Calculated properties

1. InGaP2 [R3m], Ge substituting for P (next to 1 Ga and 3 In), 25% Ge: HSEsol calculated highest occupied to lowest unoccupied eigenvalue gap 0.000 eV
2. rhombohedral GaAlAs$_2$ (11-20) surface [R3m], 4.0 Å slab: BLYP ionisation energy 5.09 eV
3. orthorhombic GaAl$_2$PAs$_2$ (010) surface [Imm2], 6.0 Å slab: LAK calculated band gap 0.96 eV
4. trigonal Zn$_6$SeTe$_5$ [P3m1], tellurium-site antimony (Sb$_\text{Te}$) (site 4 of 5), with 20% antimony: revPBE calculated highest occupied to lowest unoccupied eigenvalue gap 0.000 eV
5. rhombohedral GeSb$_2$Se$_2$Te$_2$ [R3m]: PBEsol calculated min. direct gap 0.385 eV
6. cotunnite-type strontium dihydride (001) surface [Pnma], 7.2 Å slab: PBEsol calculated band gap 2.94 eV
7. W2MoS5Se [Cm]: PET-OMat-S+D3(BJ) (machine-learned potential) formation enthalpy -0.91 eV atom⁻¹
8. hexagonal Au$_2$CuSn$_3$ [P6$_3$/mcm], copper-site silver (Ag$_\text{Cu}$), with 25% silver: PW91 density of states N(E) averaged over approximately E$_F$ ± 0.4 eV 0.380 states/eV per atom
9. orthorhombic TiSiGe (110) surface [F222], 4.2 Å slab: optB88-vdW (remark: doubtful) vacuum work function 3.94 eV
10. tetragonal Si$_8$Ge$_3$C$_5$ [I-4m2]: PBEsol formation enthalpy 0.26 eV atom⁻¹
11. rhombohedral B$_2$NP (11-20) surface [R3m], 7.2 Å slab: PBEsol ionisation energy 5.02 eV
12. InGaSb2 [P3m1], (11-20) surface, 8.9 Å film: PBE EA 3.81 eV
13. rock-salt scandium(III) nitride (001) surface, 11.3 Å slab: r2SCAN EA 3.33 eV
14. rock-salt ZrN [Fm-3m], (001) surface, 13.8 Å film: LDA vacuum work function 2.72 eV [measured: ZrN (Fm-3m): work function = 3.9 eV]
15. PdSeS [P21/c], neutral Pd-on-Se antisite, 24-atom cell: rVV10 calculated highest occupied to lowest unoccupied eigenvalue gap 0.000 eV
16. wurtzite InP [P63mc], (11-20) surface, 4.2 Å film: r2SCAN γ$_{surf}$ 0.56 J m⁻² [measured: InP (F-43m): surface energy = 0.86 J/m² (single crystal, (110) face, indentation bend fracture)]
17. hexagonal Ca$_4$Sb$_2$Se [P-6m2]: PET-OMat-S (machine-learned potential) shear modulus (VRH average) 9.27 GPa, isotropic Young's modulus in the Voigt–Reuss–Hill (VRH) scheme 25.39 GPa, elastic tensor component C$_{11}$ 49.64 GPa, elastic tensor component C$_{12}$ 33.91 GPa, elastic tensor component C$_{13}$ 19.32 GPa, elastic tensor component C$_{33}$ 50.08 GPa
18. orthorhombic WGeSi [Amm2], tungsten-site manganese (Mn$_\text{W}$) (site 2 of 3), with 8.33% manganese: PBE density of states N(E) averaged over approximately E$_F$ ± 0.4 eV 0.230 states/eV per atom, spin polarization ratio near the Fermi energy 9.96 %, net spin magnetisation per cell 0.792 μ_B, max. atomic spin moment m$_s$ 0.924 μ_B
19. tetragonal BaCu$_2$PAs (100) surface [I4mm], 6.1 Å slab: LDA vacuum work function 4.11 eV
20. hexagonal Cu$_3$Sn (0001) surface [P6$_3$/mmc], 4.2 Å slab: LDA (remark: doubtful: it includes the strain energy of another functional's geometry) γ$_{surf}$ 1.58 J m⁻²
21. orthorhombic In$_2$Ga$_4$P$_3$Sb$_3$ [Pmm2], indium-site tin (Sn$_\text{In}$), 1 of 4 replaced: r²SCAN+SOC (remark: doubtful) density of states N(E) averaged over approximately E$_F$ ± 0.4 eV 0.155 states/eV per atom
22. NaH6TeO6F [R3], neutral H vacancy (site 1 of 2), 30-atom cell: PBE (remark: doubtful) max. atomic spin moment m$_s$ 0.422 μ_B
23. BiSb3SeTe5 [Cm]: PBE+D3(BJ) lattice constant a 7.373 angstrom, unit-cell edge length b 4.260 angstrom, unit-cell parameter c 19.92 angstrom
24. rhombohedral Y$_2$O$_3$ (yttrium sesquioxide) [R-3c], (0001) surface plane, 14.9 Å slab: PBE ionisation energy 3.43 eV
25. monoclinic tantalum(IV) telluride [C2/m]: PBE density of states N(E) averaged over approximately E$_F$ ± 0.4 eV 0.375 states/eV per atom
26. orthorhombic Th$_2$SiGe (010) surface [Pmc2$_1$], 5.9 Å slab: r2SCAN avg. NN distance r$_{NN}$ 2.826 angstrom, vertical distance between the film's topmost and bottommost nuclei 4.109 angstrom, smallest interatomic separation 2.693 angstrom
27. trigonal ZnHgSTe [P3m1], neutral mercury vacancy defect (Vac$_\text{Hg}$), 36-atom cell, μ$_i$ = μ$_i$(pure element): PBEsol (remark: doubtful: it includes the strain energy of another functional's geometry) formation energy 2.14 eV
28. orthorhombic ZrTiSi$_2$ (100) surface [Pmn2$_1$], 7.5 Å slab: PBEsol density of states N(E) averaged over approximately E$_F$ ± 0.2 eV 0.608 states/eV per atom
29. monoclinic Cs$_4$Si$_2$As$_3$P [Cm]: PBEsol reciprocal of the direction-averaged inverse hole effective mass 0.669 m_e, formation energy referenced to the Ibam phases of Cs$_2$SiP$_2$ and Cs$_2$SiAs$_2$ 1.084 meV per atom
30. trigonal TaWMoN$_3$ [P3m1], nitrogen-site phosphorus (P$_\text{N}$) (next to 3 Mo and 3 Ta), 1 of 12 replaced: PBE lattice constant a 2.946 angstrom, unit-cell parameter c 8.759 angstrom, ⟨d⟩ from the doped site to its 6 NNs 2.368 angstrom, ΔV/V (per-atom volumes) 4.223 %
31. trigonal TaW$_2$MoN$_4$ [P3m1]: r2SCAN (remark: doubtful: it includes the strain energy of another functional's geometry) formation enthalpy -0.53 eV atom⁻¹
32. NiAg [P-6m2], (11-20) surface, 4.0 Å film: PBEsol γ$_{surf}$ 1.53 J m⁻²